* aqueous SiF₃-OSi(OH)₃ + OH⁻ reaction (Si–O cleavage, SiO₂ cluster model), 3 additional explicit water molecules, 1 M etchant, associative mechanism: ωB97M-V/SMD//B3LYP-D4 (remark: this method missed its lab check; the vibrations don't confirm a saddle) electronic energy change from the isolated reactants to the first TS (silicon–oxygen bond formation and hydrogen transfer) -96.9 kJ/mol
* hydroxylated monoclinic ZrO2(-111), with 4.5 bridging OH per nm², reaction C4H9O2* + H2O → C4H10O2 + OH* at a full inhibitor layer of butanal (bound by butanal + H* → C4H9O*; 3.0 per nm²), 1.33 nm² cell, gas at 10 Pa: transition-state theory on HSE06-D3(BJ)//r2SCAN+rVV10 (remark: r2SCAN+rVV10 missed its lab check on layers' densities and losses) E_a for desorption of the gaseous product (Arrhenius, 250 °C) 1.45 eV, lg(k_des/s⁻¹) for gaseous product desorption, T = 250 °C 4.9
* hydroxylated α-Al₂O₃(0001) (15.3 bridging OH per nm²) with adsorbed TaI₅, molecular adsorption, coverage 0.73 nm⁻²: HSE06-D3//r2SCAN+rVV10 (remark: not checked against measurements; a bond of the surface opens) E_slab+ads − E_slab − E_ads,free -2.12 eV
* Al(hfac)(CH3)2 adsorbed on Ru(0001), hfac: hexafluoroacetylacetonate: rev-vdW-DF2 (remark: some starts fell apart, so it may be short-lived) zero-point energy change on adsorption (ΔZPE) -0.06 eV, q_Bader(ads) -1.06 e, ΔΦ upon adsorption (1 adsorbate per 1.59 nm²) -0.08 eV, top harmonic vibrational frequency of the adsorbed species 3050 cm-1
* cubic metallic lead (Pb) (space group Fm-3m), (111) intrinsic stacking fault: RPBE on r2SCAN geometries planar fault energy 47.0 mJ/m²
* gallium zinc oxide (amorphous, 5 Ga per 1 Zn), Ga atom (bonded to 5 O at 1.89 to 1.95 Å), pristine structure from quench run 1: HSE06 on r2SCAN geometries (remark: such values missed their lab check; a learned potential made the glass) ⁷¹Ga quadrupole coupling C_Q (eQV_zz/h) 15.9 MHz
* H-covered Si₀.₅Ge₀.₅(100) surface (2×1, 1 H on each dimer atom), etch step (*Si)2SiF2 + HF(g) + H2O(g) → (*Si)SiF3 + *SiH + H2O(g) (HF breaking the Si-Si back bond, with H2O as the proton's relay; once the site has reacted with 1 HF), Si site with initial bond lengths Si–F 1.60 and 1.61 Å, Si–Si 2.34 and 2.35 Å, cleavage of the 2.35 Å bond, 1.22 nm² surface cell: r2SCAN+rVV10 (remark: one random arrangement of the alloy) Si-F distance at the transition state (a bond that the reaction forms) 1.63 Å, O-H distance at the transition state (a bond that the reaction forms) 0.99 Å, Si-H distance at the transition state (a bond that the reaction forms) 2.03 Å, scissile F–H bond length in the transition structure 2.72 Å, scissile O–H bond length in the transition structure 1.08 Å, scissile Si–Si bond length in the transition-state geometry 2.88 Å
* silicon (Si) (space group Fd-3m), ordered substitutional alloy with As occupying 1/16 of the Si sites, charge-neutral Si₁₅As cell with F-43m symmetry, under [111] uniaxial tensile stress, remaining stresses zero: HSE06 on r2SCAN geometries (remark: on a coarse k-mesh that may miss the band edges) E_LUMO − E_HOMO at the r²SCAN σ_max (0 in case of carrier doping by the impurity) 0.00 eV
* Heusler LiAg2In (space group Fm-3m), r2SCAN structure: LAK + Boltzmann transport with a constant mean free path (remark: not checked against measurements) orbital magnetoresistance with the field perpendicular to the current (three-axis average, field × mean free path = 100 T nm) 0.86 %, orbital magnetoresistance with the field perpendicular to the current (three-axis average, field × mean free path = 1000 T nm) 20 %, longitudinal orbital magnetoresistance Δρ/ρ at Bℓ = 100 T nm, averaged over three axes 0.29 %, longitudinal orbital magnetoresistance Δρ/ρ at Bℓ = 1000 T nm, averaged over three axes 9.3 %
* CH₃OH on a ScSi(010) surface terminated by both Sc and Si atoms (indexed with c < a < b): rev-vdW-DF2 (remark: the program warned about an electronic state) zero-point energy change on adsorption (ΔZPE) 0.04 eV, q_Bader(ads) -0.10 e, ΔΦ upon adsorption (1 adsorbate per 1.16 nm²) -0.35 eV, top harmonic vibrational frequency of the adsorbed species 3361 cm-1
* β-Si3N4(0001) with 6.0 NH2 and 6.0 NH per nm², reaction N-H* + N-SiH2I* → (N)2SiH2* + HI (later ligand exchange; following N-H* + SiH2I2 → N-SiH2I* + HI; the grafted Si is bonded to one NH of the surface), 1.50 nm² cell: transition-state theory on RPBE//r2SCAN+rVV10 (remark: r2SCAN+rVV10 missed its lab check on barriers; the products lie above the transition state) log10 of k in 1/s for the activated step at a temperature of 100 °C -4.3, log10 of k in 1/s for the activated step at a temperature of 200 °C -0.9, log10 of k in 1/s for the activated step at a temperature of 300 °C 1.2, log10 of k in 1/s for the activated step at a temperature of 400 °C 2.7
* the reaction chd* → cyclo[CH2CHCHCHCHCH]* + H* on Si-terminated tetragonal MoSi2(112), chd: 1,3-cyclohexadiene: optB88-vdW//rev-vdW-DF2 (remark: the same calculation in rev-vdW-DF2 missed its lab check) activation barrier relative to the adsorbed reactant 1.41 eV, E_TS relative to the gas-phase reactant -0.60 eV
* amorphous TiO₂ with 4.1 OH/nm², MoO2Cl2 adsorbed on a full inhibitor layer of (dimethylamino)trimethylsilane (bound by SiMe3(NMe2) + H* → SiC3H9* + C2H7N; 3.4 per nm²), less one molecule per cell,, simulation cell cross-section 1.46 nm²: transition-state theory on optB88-vdW//r2SCAN+rVV10 (remark: not checked against measurements; one patch of a glass that a learned potential made; with estimated vibrations) Arrhenius desorption activation energy of the intact molecule at 400 °C 0.83 eV, log10(k_des/s⁻¹) for molecular desorption at 250 °C 10.6, log10(k_des/s⁻¹) for molecular desorption at 400 °C 12.4
* cubic aluminium phosphide, ruthenium interstitial (Ruᵢ): DD-RSH-CAM (remark: a lower state may be missing; less sure for a partly filled d or f shell; this method missed its lab check) (+2/+1) level relative to the valence band maximum 0.82 eV, (+2/+1) level's depth below the conduction band minimum 1.67 eV, (+1/0) level relative to the valence band maximum 1.39 eV, (+1/0) level's depth below the conduction band minimum 1.10 eV
* amorphous Ta₂O₅ with 4.7 OH/nm², reaction [C4H9S]* + Ru(EtCp)2 → EtCp* + [C4H9S]Ru(EtCp) (Ru(EtCp)2 = bis(ethylcyclopentadienyl)ruthenium) at a full inhibitor layer of butanethiol (bound by BuSH + OH* → C4H9S* + H2O; 3.1 per nm²), less one molecule per cell,, cell footprint 1.27 nm², gas pressure set to 10 Pa: transition-state theory on ωB97M-V//r2SCAN+rVV10 (remark: not checked against measurements; from a constrained structure, not a true saddle; one patch of a glass that a learned potential made; the products lie above the transition state; the slab has a lower form; with estimated vibrations) log10 of the first-order rate constant for reaction of the adsorbed species, in s⁻¹, at 250 °C -12.0
* monoclinic Al₇GaN₈ (space group Cm), aluminum-site tin (Sn_Al), ordered alloy, 4b site with 4 N nearest neighbors at an average distance of 1.89 Å, chemical potentials set to those of the pure elements: rev-vdW-DF2 with HSE06 band edges (remark: not checked against measurements) formation energy with the Fermi level at midgap 4.15 eV, energetically most favorable charge state, Fermi level halfway between VBM and CBM 1 e